CuYSTe (P2_1/c), (100) slab, 12.4 Å film by HSE06 → theoretical band gap 1.16 eV
Ni4PtFeMn4, film with its surfaces parallel to the (110) planes, about 9 Å thick (on the ordered crystal's own axes) by HSE06 → theoretical band gap 0.00 eV